Computed values

r2SCAN+rVV10 predicts that a neutral missing Se atom in rhombohedral FeRb2Se2O6 (space group R-3m) (44-atom cell, from the pure elements) (remark: doubtful: it includes the strain energy of another functional's geometry) has a formation energy E_f of 1.96 eV.

DFT-PBEsol gives a neutral Cu antisite on the La site (20-fold site) in monoclinic La3Ir7Cu2 intermetallic (space group C2/m) (36-atom cell, from the pure elements) a formation energy E_f of 5.25 eV.

r2SCAN+SOC gives a neutral missing La atom (8-fold site) in tetragonal La3YGa4 intermetallic (space group P4/mmm) (32-atom cell, from the pure elements) (remark: doubtful: it includes the strain energy of another functional's geometry) a formation energy E_f of 2.51 eV.

DFT (LDA) gives a neutral missing Sc atom (site 2 of 2) in hexagonal scandium sulfide (Sc2S) (space group P6_3mc) (24-atom cell, Sc-rich) (remark: doubtful: it includes the strain energy of another functional's geometry) a formation energy E_f of 2.48 eV.